First-principles data

Q: What does harmonic transition-state theory on optB88-vdW//rev-vdW-DF2 give for the reaction Al(CH3)Cl2* → Al(CH3)Cl* + Cl* on Al/Sc-terminated Al3Sc(111) (remark: the same calculation in rev-vdW-DF2 missed its lab check on barriers)?
A: The decadic logarithm of the forward rate coefficient in s⁻¹ at 200 °C is 11.8, the decadic logarithm of the forward rate coefficient in s⁻¹ at 300 °C is 11.9, the decadic logarithm of the forward rate coefficient in s⁻¹ at 400 °C is 11.9, the log10 of the site-normalized backward rate constant in s⁻¹ at unit coverages, 300 °C is 10.0 and the log10 of the reactive sticking coefficient at 300 °C is 0.0.

Q: What does DD-PBE0 on HSE06 geometries give for Al substituting for Hf (Al_{Hf}) in monoclinic HfO₂ (P2₁/c, No. 14) (charge +1, spin 1, about C1 symmetry, nucleus: Hf with 7 O at 2.01 to 2.29 Å, 4.08 Å from the atom with the most spin) (remark: a lower, rearranged state exists)?
A: The spin density integrated over the atom's Voronoi cell is -0.013 electrons.

Q: What does r²SCAN + transition-state theory with a kT/h prefactor give for an O₂Si≡Si• centre near the SiO₂/Si(001) interface, model 2 (0.9 Å into the amorphous SiO2 from interface 1, total charge -1, reaction: Si-H + H in a bond of the channel → bare Si + H2) (remark: one path at one site in one model; the bonds that change differ from those named; an end point may not be fully relaxed; the same calculation in HSE06 missed its lab check)?
A: The log10 of the ZPE-corrected forward rate constant in s⁻¹ at 125 °C is -0.2, the log10 of the ZPE-corrected forward rate constant in s⁻¹ at 400 °C is 5.4, the common logarithm of the zero-point-corrected back-reaction rate in s⁻¹ at 125 °C is 10.7 and the common logarithm of the zero-point-corrected back-reaction rate in s⁻¹ at 400 °C is 11.9.

Q: What does r²SCAN ΔSCF on r²SCAN+rVV10 geometries give for an N atom (in C4H12N2Si; bonded to 2 C and Si; N-C 1.38 to 1.46 Å, N-Si 1.74 Å) of the adsorbed product of the step O-SiH(NMe2)2* + H → O-SiH(NMe2)(NMeCH2)* + H2 (earlier: SiH(NMe2)3 binds at O-H and loses NMe2 as HNMe2) on α-cristobalite SiO₂(101) surface with 4.9 single silanol groups per nm² (adsorption density 0.61 nm⁻²) (remark: its lab check passed, but had no case like this; the product may have lower forms)?
A: The N 1s BE (vs. E_vac of the adsorbate-free surface, one-point calibration to experiment) is 404.76 eV.

Task: estimate the ωB97X-D3(BJ) result for gaseous MoO(Me-amd) (name: (N,N'-dimethylacetamidinato)oxomolybdenum).
Answer: net Hirshfeld charge on the Mo atom 0.51 e, net Hirshfeld charge on the O atom -0.43 e, Hirshfeld charge on the N,N'-dimethylacetamidinato ligand -0.08 e, Hirshfeld spin population ρ_spin(Mo) 2.76, Hirshfeld spin population ρ_spin(O) 0.06 and Hirshfeld spin population on the N,N'-dimethylacetamidinato ligand 0.18

Task: estimate the a mean-field microkinetic model on rev-vdW-DF2 (worse than guessing on published processes) result for thermal NbSi₂ ALD on Si-terminated NbSi₂(101̄2) with Nb(N(CH₃)₂)5 as the niobium precursor and Si₃H₈ as the subsequent co-reactant (doses: 10 Pa for 2 s then 100 Pa for 10 s, with 5 s purges) (remark: this model missed its lab check; growth from the precursor alone may be false; the model has no sink for the precursor's carbon, so any that stays limits growth; saturation is unsure, as dense layers rebuild the surface; no growth of NbSi2, with solid Si3N4 favoured; that may be false, as this functional puts deposition too far uphill; not yet steady).
Answer: net Nb deposition per ALD cycle at 100 °C 0.00 atoms/nm² and net Si deposition per ALD cycle at 100 °C 0.00 atoms/nm²

Q: What does CCSD(T)//PBE0-D3(BJ) give for the gas-phase reaction SiH3Me → SiH2Me + H?
A: The bond dissociation enthalpy at 298 K is 387.6 kJ mol⁻¹.

Task: estimate the LAK on r²SCAN geometries result for an O atom (bonded to 1 In and 2 Ga; 2.51 Å from the defect) at an O vacancy (charge 0; the missing O was bonded to 3 In and 1 Ga; nearest metals In at 1.9 Å, In at 2.0 Å, In at 2.5 Å, Ga at 2.5 Å and Ga at 2.9 Å) in amorphous InGaZnO4 (remark: such values missed their lab check; a learned potential made the glass).
Answer: C_Q(¹⁷O) -3.99 MHz

Task: estimate the ωB97X-D3(BJ) result for the pre-reaction complex in the gas-phase reaction of HfI₄ with cyclo[OSiH₂OSiH₂] to give Hf(OSiH₂OSiH₂I)I₃ (singlet; second reactant: a molecular model of a siloxane ring of two Si; surface modeled: silica).
Answer: Si–I separation for the bond created by the reaction 3.36 Å and Si–I Mayer BO (bond made in the reaction) 0.14

Task: estimate the HSE06 result for Hf₀.₅Zr₀.₅O₂ (polar orthorhombic, No. 29) doped with Ga on 6.25% of cation sites and F on 3.12% of anion sites (at zero stress, single quasirandom Hf₁₅Zr₁₅Ga₂O₆₂F₂ supercell without domain walls, tensor axes: 1 long axis, 3 along P (P = 0 in fluorite)) (remark: not checked against measurements).
Answer: piezoelectric constant e33 -1.45 C/m², piezoelectric constant e31 -2.43 C/m², piezoelectric constant e32 -1.62 C/m², piezoelectric constant e15 -0.53 C/m² and piezoelectric constant e24 0.64 C/m²

Task: estimate the HSE06 result for B substituting for Si (B_{Si}) in HfSiO₄ (I4₁/amd, No. 141) (charge +1, spin 1, about C2v symmetry, nucleus: O with 1 Si at 1.63 Å and 2 Hf at 2.07 to 2.39 Å, 2.82 Å from the atom with the most spin, mean of 2 alike) (remark: a lower, rearranged state exists).
Answer: isotropic ¹⁷O HFCC -3.87 MHz, ¹⁷O axial hyperfine parameter b with A∥ = a + 2b -2.39 MHz, spin density integrated over the atom's Voronoi cell 0.037 electrons, integrated s spin density inside the atomic PAW sphere 0.001 electrons and p-orbital spin population in the atom's PAW sphere 0.034 electrons

Task: estimate the RPBE result for BH₃ on the bare cobalt (0001) surface (molecularly adsorbed at 1.19 per nm²).
Answer: closest bonding distance of adsorbate B to surface Co 2.08 Å

Task: estimate the HISS result for interstitial hydrogen near the interface between amorphous Al₂O₃ and the underlying amorphous InGaZn₄O₇ (on the a-Al₂O₃ side, 4.5 Å from interface 1, bonds: 1 O at charge +1, 2 Al at charge -1) (remark: one site in one model; a metastable level in HSE06; the same calculation in HSE06 missed its lab check).
Answer: 0/-1 trap level above the valence band edge of amorphous InGaZn₄O₇ 2.46 eV

Task: estimate the rev-vdW-DF2 result for the CoCl₂* + H* → CoCl* + HCl* step on the (110) surface of CoSi₂ with mixed Co/Si termination.
Answer: dTS(Co-Cl), breaking bond 3.73 Å, TS Cl···H distance (bond formation) 1.30 Å, imaginary frequency of the transition state (magnitude, rigid slab) 26 1/cm, net atomic Bader charges summed over the adsorbate in the transition state -0.46 e and ZPE correction to Ea,fwd -0.04 eV

Task: estimate the HSE06 result for a vacancy–Cl defect pair (v_{Si}–Cl_{C}) in 4H-SiC (4H polytype, charge +2, spin 3/2, on the hexagonal site of Si and the quasi-cubic site of C, about Cs symmetry, nucleus: Si with 4 C at 1.85 to 1.89 Å, 1.85 Å from the atom with the most spin, mean of 2 alike) (remark: a state with opposed spins is lower; the ground state is unsure; the isotropic part lacks core polarization).
Answer: ²⁹Si isotropic hf coupling (Axx + Ayy + Azz)/3 11.0 MHz and anisotropic ²⁹Si hyperfine constant b (A∥ = a + 2b) 0.12 MHz

Task: estimate the optB88-vdW//r²SCAN+rVV10 result for the reaction Mo(NtBu)2(NMe2)2 → Mo(NtBu)(NMe2)2* + NtBu* (Mo(NtBu)2(NMe2)2 = bis(tert-butylimido)bis(dimethylamido)molybdenum) at a full inhibitor layer of bis(dimethylamino)dimethylsilane (bound by SiMe2(NMe2)2 → SiC6H17N2* + ½ H2; 2.0 per nm²), less one molecule per cell, on bare Mo(110) (1.54 nm² cell) (remark: not checked against measurements; an unconfirmed saddle; the inhibitors move aside, over an unknown barrier).
Answer: ETS relative to the separated reactants -1.30 eV, reaction barrier from the adsorbed state 0.19 eV and shift of the transition-state energy by the inhibitor, inhibited less uninhibited surface, each at its best site 2.92 eV

Task: estimate the PBE0-D3(BJ)//ωB97X-D3(BJ) result for the ionizing collision of an electron with a free CClI₂ molecule producing CClI + I⁺ + 2e (remark: not checked against measurements).
Answer: 0 K thermochemical threshold energy 12.36 eV

Q: What does RPBE//rev-vdW-DF2 give for BH adsorbed on Ir(111) (A = 1.03 nm²)?
A: The average formation energy per adsorbate with respect to BH₃ and H₂ gases, 1.0 adsorbates/nm² is -1.87 eV, the average formation energy per adsorbate with respect to BH₃ and H₂ gases, 3.9 adsorbates/nm² is -1.84 eV, the average formation energy per adsorbate with respect to BH₃ and H₂ gases, 7.8 adsorbates/nm² is -1.80 eV, the average formation energy per adsorbate with respect to BH₃ and H₂ gases, 9.7 adsorbates/nm² is -1.78 eV, the average formation energy per adsorbate with respect to BH₃ and H₂ gases, 11.6 adsorbates/nm² is -1.73 eV and the average formation energy per adsorbate with respect to BH₃ and H₂ gases, 13.6 adsorbates/nm² is -1.70 eV.

Task: estimate the r²SCAN+rVV10 result for a TiN(001)/P4mm-BaTiO₃(001)/TiN(001) capacitor under short-circuit boundary conditions (17 cation planes thick, ending in BaO, rock-salt TiN strained to fit the film, abrupt single-domain model) (remark: not checked against measurements; the electrode is strained by up to 6.1%; carriers spilled into the film in r2SCAN+rVV10, so barriers and fields reflect a pinned band edge, not the interface).
Answer: P⊥(mid-film)/P⊥(bulk) 107 %

Q: What does DD-r²SCAN give for a H–Mg defect pair (Hᵢ–Mg_{Ga}) in wurtzite GaN (ground-state configuration in each charge state) (remark: not checked against measurements)?
A: The algebraically smallest eigenvalue of Pij, the elastic dipole tensor, in the 0 charge state (positive if the crystal expands) is 4.3 eV, the intermediate eigenvalue of the elastic dipole tensor in charge state 0 (positive for lattice expansion) is 8.6 eV and the elastic dipole tensor, max. principal value (q = 0, > 0 for expansion) is 9.4 eV.

Task: estimate the ωB97M-V//ωB97X-D3(BJ) result for the gas-phase dissociation MoCl4(OMe)⁺ → MoCl3(OMe)⁺ + Cl (remark: not checked against measurements; far from the other functionals).
Answer: dissociation energy at 0 K 1.61 eV

Task: estimate the r²SCAN with a full core hole result for the mean spectrum of 32 random O atoms in amorphous In-Ga-Zn oxide (In:Ga:Zn = 5:1:3) (defect-free, 1 eV broadening, energy scale calibrated to ZnO's measured peak) (remark: not checked against measurements; a learned potential made the glass).
Answer: peak absorption cross section at the oxygen K edge (1st peak out of 2) 0.91 Mb and O K-edge XANES peak height (absolute cross section, 2nd of 2 peaks) 0.74 Mb

Q: What does r²SCAN+rVV10 give for the etch reaction PdCl2(s) + CO(g) → PdCl2(CO)(g) of PdCl₂ in its bulk form (Pnnm)?
A: The energy change of the overall reaction per etched atom is 1.11 eV.

Q: What does binary-encounter-Bethe (BEB) theory on Hartree-Fock orbitals with an ωB97M-V threshold give for gaseous ZrCp(NH2) (name: amido(cyclopentadienyl)zirconium) (remark: not checked against measurements; Hartree-Fock's electronic state may differ from DFT's)?
A: The total electron-impact ionization cross section at 50 eV is 18.5 Å², the total electron-impact ionization cross section at 70 eV is 19.1 Å², the total electron-impact ionization cross section at 100 eV is 18.3 Å², the total electron-impact ionization cross section at 200 eV is 14.3 Å², the total electron-impact ionization cross section at 500 eV is 8.33 Å² and the total electron-impact ionization cross section at 1000 eV is 5.03 Å².